First-principles data

tetragonal CaAg2GeS4 (space group No. 121), -0.5% [001] uniaxial strain by HSE06 → theoretical electronic band gap 1.09 eV